{"formula": "butanal adsorbed on α-cristobalite SiO2(101) with 2.4 OSiMe3 and 2.4 OH per nm²", "case": "molecular adsorbate, areal density 0.61 nm⁻²", "xc": "r2SCAN+rVV10", "remark": "distant slab atoms move, so it may depend on the cell's size; one of several forms of this termination; at best metastable, as a reacted form is lower in r2SCAN+rVV10", "slab deformation energy [eV]": 0.22, "molecular deformation energy on adsorption [eV]": 0.07, "interaction energy of the deformed adsorbate and surface [eV]": -1.03, "dispersion component of the adsorption energy from the nonlocal correlation functional [eV]": -0.40}